First-principles data

As2W (space group Cmc21, No. 36)
functional: DFT (LDA)
density of states within about 0.2 eV of the Fermi level: 0.216 states/eV per atom

AlCo3Sc2 (space group R-3m, No. 166), constrained to the Sc2FeCo3 lattice
functional: AM05
density of states within about 0.2 eV of the Fermi level: 1.249 states/eV per atom

Hf3N2Ti (space group Amm2, No. 38), (001) in-plane biaxial strain of -1%
functional: DFT-PBEsol
density of states within about 0.2 eV of the Fermi level: 0.434 states/eV per atom
energy relative to the unstrained cell: 4.522 meV/atom
mean in-plane stress, positive in tension: -5.047 GPa

Ag3Ru4 (space group R-3m, No. 166)
functional: DFT-PBEsol
density of states within about 0.2 eV of the Fermi level: 0.964 states/eV per atom